Simulation summary

monoclinic HfO₂, substitutional Sn impurity at the Hf site, charge +1, spin 1/2, about C1 symmetry, nucleus: O with 3 Hf at 2.04 to 2.20 Å, 2.65 Å from the atom with the most spin; HSE06; atomic p spin population ρp (PAW sphere) 0.076 electrons
α-quartz O₂Si, P–N complex (P_Si–N_O), charge +1, spin 1/2, about C1 symmetry, nucleus: O with 1 P at 1.53 Å and 1 Si at 1.68 Å, 2.53 Å from the atom with the most spin; HSE06; atomic p spin population ρp (PAW sphere) 0.031 electrons
β-N₄Si₃, substitutional Hf impurity at the Si site, charge -1, spin 1/2, about Cs symmetry, nucleus: N with 2 Si at 1.65 to 1.68 Å and 1 Hf at 2.00 Å, 2.0 Å from the atom with the most spin, mean of 2 alike; HSE06; atomic p spin population ρp (PAW sphere) 0.005 electrons